| crystal | symmetry | functional | average volume per atom [A^3/atom] |
|---|---|---|---|
| orthorhombic NaLiWO4 | Imma | r²SCAN | 12.2 |
| KPt2Be2 | I4/mmm | r²SCAN | 19.7 |
| LiRh3 | P-6m2 | r²SCAN | 13.6 |
| orthorhombic YAlC | Cmcm | r²SCAN | 16.3 |
| Mn3GeTe4 | R-3m | r2SCAN+rVV10 | 24.7 |
| tetragonal AgGaSnSe4 | I-4 | r²SCAN | 27.5 |
| cubic NiPdBe2 | Fm-3m | r²SCAN | 9.9 |
| RbCu2Si | R-3m | GGA-PBEsol | 22.4 |